Calculated properties

GeSiTe3 [No. 162], neutral missing germanium atom (VGe) / r²SCAN+rVV10 / vacancy-induced change in total magnetic moment: 0.00 μ_B